Ti4Co7Ge3Si3 (space group R3m, #160), -2% equibiaxial strain in (0001); DFT (r2SCAN); cell length a: 10.41 Å; cell parameter along the c axis: 6.596 Å; mass density: 7.296 g/cc; ⟨dNN⟩: 2.351 Å; shortest bond length from Co to its first coordination sphere: 2.246 Å; distance from cobalt to the furthest atom in its first coordination sphere: 2.698 Å
Ti4Ir5Ni (space group P4/mmm, #123); MACE-MPA-0 (machine-learned potential); lowest zone-center optical phonon frequency (negative if imaginary): 45.02 cm⁻¹